Simulation summary

CuAl2 (space group Cmcm)
functional: PBEsol
D(E) averaged from about 0.2 eV below to about 0.2 eV above E_F: 0.342 states/eV per atom
ħω_p (directional average): 9.856 eV
⟨ρλ⟩ (orientational average): 6.249 10⁻¹⁶ Ω m²

FeNi₂Co (space group I4̄m2, no. 119)
functional: LDA
D(E) averaged from about 0.2 eV below to about 0.2 eV above E_F: 1.028 states/eV per atom
Fermi velocity averaged over the Fermi surface: 2.661 10⁵ m/s
spin polarization around the Fermi energy: -66.80 %
largest local spin magnetic moment μ_spin: 2.549 μB